Computed values

r2SCAN predicts that Zr5C4Sb in R-3m has an energy of formation of -0.94 eV/atom.